First-principles data

[r²SCAN] Ca2FePdN in P4/mmm: NN Fe–N separation = 1.82 angstrom, NN Ca–N separation = 2.49 angstrom, NN Ca–Pd separation = 3.09 angstrom
[r²SCAN] Y-Sc-Ir compound Y3ScIr8 in R3m, no. 160: NN Ir–Ir separation = 2.63 angstrom, NN Sc–Ir separation = 3.06 angstrom, NN Y–Ir separation = 3.06 angstrom